We ran r2SCAN on an In atom (bonded to 5 O; 3.33 Å from the defect) at an O vacancy holding two H (charge 0; as two H on metals; the missing O was bonded to 2 In and 1 Ga; nearest metals In at 1.8 Å, Ga at 2.0 Å, In at 2.9 Å, Zn at 3.1 Å and In at 3.3 Å) in a-In–Ga–Zn–O with cation ratio In:Ga:Zn = 3:1:1 (remark: not checked against measurements; a learned potential made the glass; includes a lasting rearrangement of the glass; with the core hole its sign may differ) and found that its initial-state In 1s binding-energy shift (relative to its element's mean in the defect-free film) is 0.75 eV and its initial-state In 1s binding-energy shift (relative to the same atom without the defect) is 0.44 eV.

We ran r2SCAN on an In atom (neighbours O at 2.06, 2.10, 2.12, 2.14 and 2.32 Å; nearest metal In at 3.16 Å; 2.47 Å from the defect) at an O vacancy (charge +2; the missing O was bonded to 3 In; nearest metals In at 2.3 Å, In at 2.5 Å, In at 2.8 Å, In at 3.2 Å and In at 3.2 Å) in amorphous In-Zn oxide (In:Zn = 5:1) (remark: not checked against measurements; a learned potential made the glass; without the cell's charged background, about 0.2 eV higher per unit of positive charge; with the core hole its sign may differ) and found that its initial-state In 1s binding-energy shift (relative to its element's mean in the defect-free film) is 0.65 eV and its initial-state In 1s binding-energy shift (relative to the same atom without the defect) is 0.48 eV.